rev-vdW-DF2//r²SCAN+rVV10 predicts that the reaction O-[C4H12NSi]* + MoO2Br2 → O-MoOBr2(O[C4H12NSi])* at a full inhibitor layer of bis(dimethylamino)dimethylsilane (bound by SiMe2(NMe2)2 + H* → SiC4H12N* + C2H7N; 2.1 per nm²) on a-SiO2 with a surface OH coverage of 4.1 per nm² (surface cell area 1.45 nm²) (remark: not checked against measurements; one patch of a glass that a learned potential made; the slab has a lower form) has a transition-state energy (relative to the separated reactants) of 1.13 eV, an activation barrier (from the adsorbed state) of 1.84 eV and a reaction energy (from the separated reactants to the adsorbed products) of -0.10 eV.